K2LaS2 [P-3m1] / r²SCAN / formation energy: -1.7 eV per atom
InWO4 [C2/c], spin polarisation off / r²SCAN / formation energy: -2.0 eV per atom
triclinic CuWO4 / r2SCAN+U / formation energy: -1.7 eV per atom; vs observed: formation enthalpy = -1105 kJ/mol (298 K)
BiAs3O6 [P4332] / HSE06 / formation energy: -1.2 eV per atom
V6GeAs [Pm-3] / r²SCAN / formation energy: -0.5 eV per atom
3R-MoS2 [R3m] / vdW-DF-cx / formation energy: -1.0 eV per atom; vs observed: MoS2 (P63/mmc): formation enthalpy = -276 kJ/mol
Sr2TaO4 [I4/mmm] / r²SCAN / formation energy: -3.1 eV per atom
BeSi7B55As7 [P1] / r2SCAN+rVV10 / formation energy: -0.1 eV per atom